Task: estimate the DFT-r2SCAN result for the Ni-decorated Σ5(001) twist GB in fcc-Rh (sitting substitutionally on Rh positions, solute excess counted as 2.77 solute atoms per nm²) (remark: the functionals differ on the solute's moment).
Answer: nickel solute magnetic moment 0.70 Bohr magnetons